DFT results

cubic Rh2CdIn (Fm-3m) / r2SCAN / states at the Fermi level per eV per atom of its element (Rh 4d): 0.59 / states at the Fermi level per eV per atom of its element (Cd 4d): 0.013 / states at the Fermi level per eV per atom of its element (In 5s): 0.030 / states at the Fermi level per eV per atom of its element (In 5p): 0.13